DFT results

[DFT (PBEsol)] ordered InP0.5As0.5 (I-42d), (110) facet, slab thickness = 8.4 Å: computed bandgap energy = 1.06 eV
[r2SCAN meta-GGA] CuNi, (11-20)-oriented film, t_film ≈ 7 Å, surface ∥ parent {110}_cubic, outermost Cu → Ag: computed bandgap energy = 0.00 eV
[HSE06@PBE] ordered Cd0.8Zn0.2Se0.6S0.4 (Cm): computed bandgap energy = 1.65 eV
[HSE06@PBE] CdS (cadmium(II) sulfide) (P6_3/mmc): computed bandgap energy = 1.65 eV; vs measured: CdS (P63mc): band gap = 2.42 eV (bulk)